Simulation summary

## clean Mo(110) surface, surface Mo atom (bonded to 10 Mo, and to Ni of the adsorbate; level with the adsorbate-free surface's top heavy atom) beside intact adsorbed NiCp2, θ = 0.89 nm⁻²
r2SCAN+rVV10 results
remark: partly dissociated, with a bond stretched by over 18%; at best metastable, as a reacted form is lower
shortest Mo–Mo bond: 2.64 angstrom
longest Mo–Mo bond length: 3.21 angstrom
d(Mo–Ni_ads): 2.81 angstrom